Q: What does r2SCAN with HSE06 band edges give for a sulfur-site vacancy (VS) in IrSbS in Pbca (remark: further charges may be stable)?
A: The unpaired electrons (charge 0) is 0.00 and the unpaired electrons (charge -1) is 1.

Task: estimate the DFT-HSE06 result for an oxygen substitutional on fluorine (OF) in ordered Ba₀.₅Sr₀.₅CuSeF in P4mm.
Answer: transition level above valence band (0/-1) 0.10 eV and transition level below conduction band (0/-1) 2.43 eV